Computed values

According to LC-ωPBE-D3(BJ)/SMD//B3LYP-D4, solution-phase oxidation of the Si-Si linkage of SiH(OSiH3)2-SiH3 (a molecular cluster representing silicon's native oxide) by H2O2 together with HF in water (microsolvated by 3 additional waters, 1 M etchant with its components preassociated, oxidation in a single step) (remark: this method missed its lab check) has a Gibbs energy of the reactant complex relative to the separated reactants (25 °C) of 33.3 kJ/mol, a Gibbs energy of the transition state relative to the separated reactants (2 Si-O bonds form, Si-Si breaks, O-O breaks and 4 H transfers, 25 °C) of 126.9 kJ/mol and a Gibbs energy of the product complex relative to the separated reactants (25 °C) of -516.9 kJ/mol. According to binary-encounter-Bethe (BEB) theory on G0W0 levels//ωB97X-D3(BJ), gaseous ReO2Br (name: bromodioxorhenium) (remark: not checked against measurements) has an electron-impact ionization rate coefficient (Maxwellian electrons, kT = 2 eV) of 2.4e-16 m³/s, an electron-impact ionization rate coefficient (Maxwellian electrons, kT = 3 eV) of 2.1e-15 m³/s, an electron-impact ionization rate coefficient (Maxwellian electrons, kT = 5 eV) of 1.4e-14 m³/s and an electron-impact ionization rate coefficient (Maxwellian electrons, kT = 10 eV) of 7.7e-14 m³/s. At the rev-vdW-DF2 level, the band of the bend of CH bonded to two C and Pt (the 2nd highest in wavenumber of 7 such; one mode per cell) at the reacting site after the step Pt(MeCp)Me3 → Pt(MeCp)Me2* + Me* on Ru(0001), with a quarter layer of O in hcp hollows (2×2) (1.0 nm² cell) (remark: not checked against measurements; the product may have lower forms) shows an infrared intensity (per cell, field normal to the surface) of 0.0 km/mol. At the DFT-r2SCAN level, an O atom (bonded to 1 Ga and 2 Zn; 2.78 Å from the defect) at interstitial H (charge -1; as H on metal; nearest metals Zn at 1.7 Å, Zn at 1.8 Å, Zn at 2.3 Å, Zn at 2.4 Å and Zn at 2.7 Å) in amorphous Ga-Zn-O with Ga:Zn = 1:1 (remark: such values missed their lab check; a learned potential made the glass; usually not the lowest form at this charge; includes a lasting rearrangement of the glass) shows a quadrupole coupling C_Q of ¹⁷O of 5.04 MHz and a field-gradient asymmetry η of 0.33. According to rev-vdW-DF2, the reaction CCHCHCHC* → CHCHCHC* + C* on Mo/Si-terminated tetragonal MoSi2(110) (remark: not checked against measurements) has a reaction energy (each species adsorbed separately) of 0.06 eV. At the DFT-r2SCAN level, Ta diffusing by the vacancy mechanism in hexagonal NbN (niobium(III) nitride) [P-6m2] (occupying the Nb lattice site, associated with a missing Nb atom) (remark: not checked against measurements) shows a solute-vacancy binding energy (positive if they attract) of 0.02 eV. According to ωB97M-V/SMD//B3LYP-D4, wet-chemical Si-Ge bond oxidation in SiGe (Si(GeH3)3-GeH3 cluster) by aqueous H2O2 containing HF (microsolvated by 3 additional waters, 1 M etchant with its components preassociated, oxidation in a single step) (remark: this method missed its lab check; ωB97M-V's barriers for Ge and SiGe are far above those from measured etch rates) has a Gibbs energy barrier at 25 °C (largest rise from the reactants or any minimum reached first) of 148.0 kJ/mol and a log10 of the Eyring rate per bond in s⁻¹ (25 °C, 1 mol/L of preassociated etchant) of -13.1. At the DFT-r2SCAN level, an In atom (bonded to 6 O; 3.28 Å from the defect) at an O vacancy with one H 3.5 Å away (charge -1; as H on metal; the missing O was bonded to 2 In and 1 Ga; the metals nearest to the vacant site are In at 1.7 Å, In at 1.8 Å, In at 2.1 Å, In at 3.0 Å and In at 3.6 Å) in amorphous oxide with a metal composition of In:Ga:Zn = 4:1:1 (remark: such values missed their lab check, which had only other elements; a learned potential made the glass; it may ionize in a larger cell; metals trap two of the electrons, and in HSE06 such forms are almost never as stable as charge +1; the sign means little, as η is near 1) shows a quadrupole coupling C_Q of ¹¹⁵In of 217 MHz and a field-gradient asymmetry η of 0.92. At the DFT (LDA) level, an antiparallel ZnCl2/PtS2 heterobilayer (CdI2-type ZnCl2 on top) in AbC AcB stacking (stacking listed bottom to top, anions in uppercase, layers strained to a common in-plane lattice constant) (remark: not checked against measurements) shows a valence band maximum relative to the vacuum above of -6.222 eV and a conduction band minimum relative to the vacuum above of -4.480 eV. According to RPBE, regular Si-O bonding site near the all-amorphous interface of La2O3 on SiO2 (2.7 Å into the amorphous SiO2 from interface 1, total charge 0, reaction: among the atoms of Si-O + HF, a step that breaks La-F, La-O, La-O, La-O, La-F, O-Si and O-H and forms La-O, La-O, La-O, La-O, La-H, O-H and Si-F) (remark: one path at one site in one model; may include a change elsewhere in the stack; not checked against measurements) has a reaction energy (final less initial state) of 0.37 eV. At the HSE06 ΔSCF on r2SCAN+rVV10 geometries level, an O atom (in C11H19O2Ti; bonded to H and Ti, and to Ti of the surface) of the adsorbed product of the step O-Ti(C5Me5)(OMe)2* + H2O → O-Ti(C5Me5)(OH)(OMe)* + MeOH (earlier: Ti(C5Me5)(OMe)3 binds at O-H and loses OMe as MeOH) on anatase TiO2(001) hydroxylated to 4.7 terminal OH groups/nm² (areal coverage of 0.78 per square nanometer) (remark: its lab check passed, but had no case like this; the real surface's full reconstruction is left out; the product may have lower forms) shows a core-level O 1s binding energy (from the vacuum level of the adsorbate-free surface, calibrated to one measured line) of 537.64 eV and a core-level O 1s binding-energy shift (relative to the substrate's own line) of 1.89 eV. At the r2SCAN molecular dynamics level, one impact of a neutral 5 eV F atom on free-standing SLG (incident along the normal, aimed at a point 0.1 Å from the highest C atom, on a line that passes 0.10 Å from C at the top and 1.36 Å from C at the top, slab at 0 K) (remark: the total energy wasn't well conserved; an atom too slow to escape was removed all the same; one trajectory, not a mean) shows a kinetic energy of the atoms that stay (at the run's end, after 126 fs) of 2.24 eV, a gain in potential energy (at the run's end, after 126 fs) of 2.84 eV and an energy carried off by the damping that stands for the surrounding solid (at the run's end, after 126 fs) of 0.25 eV. According to r2SCAN ΔSCF on r2SCAN+rVV10 geometries, a surface Ir atom (bonded to 9 Ir, and to O and C of the adsorbate; 1.2 Å below the adsorbate-free surface's top heavy atom) beside intact adsorbed Co(CO)3(NO) on Ir(111), with a quarter layer of O in fcc hollows (2×2) (coverage 0.98 per nm²) (remark: its lab check passed, but had no case like this; partly dissociated, with a bond stretched by over 18%; at best metastable, as a reacted form is lower) has a core-level Ir 4f7/2 binding energy (from the Fermi level, calibrated to one measured line) of 60.39 eV, a core-level Ir 4f7/2 binding-energy shift (relative to the substrate's own line) of -0.42 eV, an initial-state part of the Ir 4f7/2 shift (relative to the substrate's own line) of -0.44 eV and a final-state (screening) part of the Ir 4f7/2 shift (relative to the substrate's own line) of 0.02 eV. At the HISS level, a-Y2O3/a-SiO2 interface with a nearby oxygen vacancy (1.7 Å from interface 1 in a-Y2O3, coordinated by 4 Y) (remark: one site in one model; shallow levels aren't counted; a lower structure may be missing) shows a stable charge with the Fermi level at the VBM of amorphous Y2O3 of 2 e and a stable charge with the Fermi level at the CBM of amorphous Y2O3 of 0.00 e. At the PBEsol ΔSCF on r2SCAN+rVV10 geometries level, an O atom (in C5MoO5; bonded to C, and to Co of the surface; one of 2 alike) of the adsorbed product of the step Mo(CO)6 → Mo(CO)5* + CO* on bare Co(0001) (coverage 1.19 per nm²) (remark: its lab check passed, but had no case like this; the product may have lower forms) shows a core-level O 1s binding energy (from the Fermi level, calibrated to one measured line) of 531.05 eV. At the ωB97M-V//ωB97X-D3(BJ) level, the gas-phase dissociation SbMe2(SMe)⁺ → SbMe2 + SMe⁺ (rearranged) (remark: not checked against measurements) shows a dissociation energy at 0 K of 2.47 eV.